Computed values

1. rhodium (Fm-3m, no. 225), free-standing 1.76 nm thick (111) film, slab of 8 atomic layers, ordered H adlayer (8 atoms/nm²) on the top surface, 300 K, transport along [10-1]: PBEsol on rescaled r2SCAN geometries (remark: not checked against measurements; functionals differ widely on its moments; for the clean film: the relaxation wasn't fully converged) G$_{bal}$/G$_{bal}$,clean along the same crystal direction 0.934
2. titanium disilicide (Fddd, no. 70), free-standing 1.07 nm thick (001) film, a < b < c setting, 5 atomic layers thick, ordered H adlayer on the top surface at 5.1 atoms/nm², T = 300 K, transport along [1-10]: PBEsol on rescaled r2SCAN geometries (remark: not checked against measurements; for the clean film: functionals differ widely on its moments) G$_{bal}$/G$_{bal}$,clean along the same crystal direction 0.915
3. MoP (P-6m2), free-standing 0.8 nm thick (0001) film, 5 atomic layers, both faces Mo-terminated, with 5.5 Cl atoms/nm² adsorbed in an ordered layer on the top face, 300 K, current along [1-100]: r²SCAN (remark: not checked against measurements; the adsorbed atoms are so close that they probably repel and overlap; for the clean film: magnetic here, unlike the bulk, perhaps spuriously; for the clean film: functionals differ widely on its moments) G$_{bal}$/G$_{bal}$,clean along the same crystal direction 0.961
4. iridium (Fm-3m, no. 225), free-standing 1.09 nm thick (110) film, slab of 8 atomic layers, ordered H adlayer (9.5 atoms/nm²) on the top surface, 300 K, transport along [1-10]: RPBE on rescaled r2SCAN geometries (remark: not checked against measurements; for the clean film: a lower magnetic state may have been missed; for the clean film: functionals differ widely on its moments) G$_{bal}$/G$_{bal}$,clean along the same crystal direction 0.973
5. niobium arsenide (I4$_{1}$md, no. 109), free-standing 1.18 nm thick (001) film, non-symmetric slab, 8 layers of atoms, niobium-terminated upper face decorated with ordered chlorine adatoms (8.3 nm⁻²), at 300 K, current parallel to the more resistive <100> axis in the film plane: r²SCAN (remark: not checked against measurements; for the clean film: magnetic here, unlike the bulk, perhaps spuriously) G$_{bal}$/G$_{bal}$,clean along the same crystal direction 0.880
6. nickel monosilicide (Pnma, no. 62), free-standing 0.84 nm thick (001) film, 12-atomic-layer slab, both surfaces Si-terminated, unrelaxed spacing of 0.59 Å to the subsurface Ni layer, ordered H adlayer (5.9 atoms/nm²) on the top surface, T = 300 K, transport along [100]: PBEsol on rescaled r2SCAN geometries (remark: not checked against measurements; for the clean film: a slightly lower magnetic state may exist) G$_{bal}$/G$_{bal}$,clean along the same crystal direction 0.715
7. RuAl (Pm-3m), free-standing 1.9 nm thick (110) film, 9 atomic layers, with 7.9 N atoms/nm² adsorbed in an ordered layer on the top face, 300 K, current along [001]: r²SCAN (remark: not checked against measurements; for the clean film: magnetic here, unlike the bulk, perhaps spuriously; for the clean film: functionals differ widely on its moments) G$_{bal}$/G$_{bal}$,clean along the same crystal direction 0.882
8. cobalt monosilicide (P2$_{1}$3, no. 198), free-standing 0.66 nm thick (100) film, ordered adsorption of 5.2 O atoms per nm² on the upper surface of a film 12 atomic layers thick, both surfaces ending in Co/Si and cut 0.87 Å above the next Co/Si layer, current flow at 300 K along the in-plane <100> direction that conducts better: r²SCAN (remark: not checked against measurements; magnetic here, unlike the bulk, perhaps spuriously; for the clean film: functionals differ widely on its moments) G$_{bal}$/G$_{bal}$,clean along the same crystal direction 0.799
9. nickel monoaluminide (Pm-3m, no. 221), free-standing 0.72 nm thick (100) film, 5 atomic layers, Al-terminated on both sides, ordered Cl adlayer of 6.1 atoms/nm² on the top surface, T = 300 K, transport along [010]: r²SCAN (remark: not checked against measurements; for the clean film: a slightly lower magnetic state may exist) G$_{bal}$/G$_{bal}$,clean along the same crystal direction 0.633
10. nickel disilicide (Fm-3m, no. 225), free-standing 0.62 nm thick (111) film, 6-atomic-layer slab, both surfaces Si-terminated, unrelaxed spacing of 0.78 Å to the subsurface Ni layer, ordered N adlayer (8 atoms/nm²) on the top surface, T = 300 K, transport along [1-21]: RPBE on rescaled r2SCAN geometries (remark: not checked against measurements; for the clean film: a slightly lower magnetic state may exist) G$_{bal}$/G$_{bal}$,clean along the same crystal direction 0.783
11. molybdenum (Im-3m, no. 229), free-standing 0.63 nm thick (100) film, slab of 4 atomic layers, ordered Cl adlayer (10.1 atoms/nm²) on the top surface, 300 K, transport along [001]: RPBE on rescaled r2SCAN geometries (remark: not checked against measurements; the adsorbed atoms are so close that they probably repel and overlap; for the clean film: functionals differ widely on its moments) G$_{bal}$/G$_{bal}$,clean along the same crystal direction 0.443
12. molybdenum disilicide (I4/mmm, no. 139), free-standing 0.78 nm thick (001) film, 6-atomic-layer slab, both surfaces Si-terminated, unrelaxed spacing of 1.29 Å to the subsurface Mo layer, ordered Cl adlayer (9.7 atoms/nm²) on the top surface, T = 300 K, transport along [010]: RPBE on rescaled r2SCAN geometries (remark: not checked against measurements; the adsorbed atoms are so close that they probably repel and overlap; for the clean film: very sensitive to the Fermi level) G$_{bal}$/G$_{bal}$,clean along the same crystal direction 1.75
13. Al3Sc (Pm-3m), free-standing 0.71 nm thick (111) film, 3 atomic layers, with 3.5 N atoms/nm² adsorbed in an ordered layer on the top face, 300 K, current along [1-21]: r²SCAN (remark: not checked against measurements; for the clean film: very sensitive to the Fermi level) G$_{bal}$/G$_{bal}$,clean along the same crystal direction 1.48